amorphous InGaZnO4 (cooled at 3 K/ps), Ga atom (bonded to 4 O; 2.74 Å from the defect) at an O vacancy holding two H (charge +2; as one H on metal and a hydroxyl; the missing O was bonded to 2 In, 1 Ga and 1 Zn; nearest metals Ga at 1.9 Å, Zn at 2.1 Å, In at 2.3 Å, In at 2.5 Å and Zn at 3.3 Å) by HSE06 on r²SCAN geometries (remark: such values missed their lab check; a learned potential made the glass) -> quadrupole coupling C_Q of ⁷¹Ga 15.4 MHz